DFT results

When L12 NiAu3 is calculated with OFR2 (remark: doubtful), the mean Fermi velocity is 4.433 10⁵ m/s. We ran SG4 on Ba2ZnAu (No. 156) (remark: doubtful) and found that its mean Fermi velocity is 2.406 10⁵ m/s. We ran DFT (r2SCAN) on L12 TiPt3 (Pm-3m) and found that its mean Fermi velocity is 2.656 10⁵ m/s, its Drude plasma energy (mean over directions) is 2.504 eV and its resistivity times mean free path, ρλ (mean over directions) is 37.36 10⁻¹⁶ Ω m². We ran r2SCAN+SOC on YLaAgCu (No. 216) (remark: doubtful) and found that its mean Fermi velocity is 4.040 10⁵ m/s. We ran hybrid DFT (HSE06) on AgAuSn2 (No. 123) (remark: doubtful) and found that its mean Fermi velocity is 9.883 10⁵ m/s. We ran DFT (LDA) on Sc2AgGa (Fm-3m) and found that its mean Fermi velocity is 2.430 10⁵ m/s. We ran optB88-vdW on LiCu3 (No. 25) (fixed PdCu3 cell) (remark: doubtful) and found that its mean Fermi velocity is 8.659 10⁵ m/s. We ran SCAN on CoMo (No. 221) (remark: not the ground state; doubtful) and found that its mean Fermi velocity is 5.039 10⁵ m/s. We ran DFT-PBEsol on NiAuBi2 (No. 164) (remark: doubtful) and found that its mean Fermi velocity is 6.225 10⁵ m/s. When Ti2MoNi (P4/mmm) is calculated with DFT (r2SCAN) (remark: doubtful), the mean Fermi velocity is 2.936 10⁵ m/s. We ran hybrid DFT (HSE06) on YGa (Cmcm) (remark: doubtful) and found that its mean Fermi velocity is 3.220 10⁵ m/s. When VAgGa2 (No. 123) is calculated with rMS-RPBEl (remark: doubtful), the mean Fermi velocity is 3.885 10⁵ m/s. We ran hybrid DFT (HSE06) on TaCu2Al (No. 225) and found that its mean Fermi velocity is 5.197 10⁵ m/s, its shear modulus (Hill average) is 50.69 GPa, its Young's modulus (Hill average) is 138.1 GPa, its elastic constant C11 is 202.4 GPa, its elastic constant C12 is 149.2 GPa and its elastic constant C44 is 77.84 GPa. We ran v2-sregTM on ordered BaSi0.5Ge0.5 (No. 38) (remark: doubtful) and found that its mean Fermi velocity is 2.710 10⁵ m/s. When NiSn (No. 194) (fixed IrSn cell) is calculated with DFT (r2SCAN) (remark: doubtful), the mean Fermi velocity is 6.168 10⁵ m/s. We ran WC on Ca2AuPd (No. 225) (remark: doubtful) and found that its mean Fermi velocity is 6.879 10⁵ m/s. We ran rev-vdW-DF2 on Ba2SrSc (No. 99) (remark: doubtful) and found that its mean Fermi velocity is 1.979 10⁵ m/s. When ZnGe (No. 8) is calculated with HISS (remark: doubtful), the mean Fermi velocity is 8.387 10⁵ m/s. We ran hybrid DFT (HSE06) on CaSn2As (No. 123) (remark: doubtful) and found that its mean Fermi velocity is 8.433 10⁵ m/s. When Ca2CuB (No. 160) is calculated with rSCAN (remark: doubtful), the mean Fermi velocity is 3.510 10⁵ m/s. We ran WC on ordered W0.5Mo0.5Co (No. 65) (remark: doubtful) and found that its mean Fermi velocity is 4.522 10⁵ m/s. We ran SOGGA on Li2AgZn (No. 123) (under 6 GPa) (remark: doubtful) and found that its mean Fermi velocity is 9.066 10⁵ m/s. When L12 FePd3 (No. 221) is calculated with DFT-PBEsol (remark: doubtful), the mean Fermi velocity is 2.740 10⁵ m/s. When ordered YTe0.5Se0.5 (No. 160) (-1.5% strain applied along the [11-20] axis) is calculated with BEEF-vdW (remark: doubtful), the mean Fermi velocity is 2.854 10⁵ m/s. When PtRh (No. 59) is calculated with DFT-PBEsol (remark: doubtful), the mean Fermi velocity is 3.323 10⁵ m/s. When CdZn2Ga (No. 123) (fixed AuZn2Ga cell) is calculated with DFT (r2SCAN) (remark: doubtful), the mean Fermi velocity is 13.99 10⁵ m/s. We ran HSE06+D3(BJ) on CuSe (No. 59) (remark: doubtful) and found that its mean Fermi velocity is 6.111 10⁵ m/s. When LaInZnSn (No. 47) is calculated with HISS+SOC (remark: doubtful), the mean Fermi velocity is 6.871 10⁵ m/s. We ran OFR2 on AgIn (No. 63) (remark: doubtful) and found that its mean Fermi velocity is 10.29 10⁵ m/s. When ScRhNiCu (F-43m) is calculated with DFT (r2SCAN), the mean Fermi velocity is 3.602 10⁵ m/s, the Drude plasma energy (mean over directions) is 4.299 eV and the resistivity times mean free path, ρλ (mean over directions) is 13.24 10⁻¹⁶ Ω m². When NiAs-type TiSe (No. 194) (biaxial ε_∥ = -2%, (11-20) plane) is calculated with HISS (remark: doubtful), the mean Fermi velocity is 3.609 10⁵ m/s. We ran hybrid DFT (HSE06) on ScZr2Al (P4/mmm) (remark: doubtful) and found that its mean Fermi velocity is 2.943 10⁵ m/s.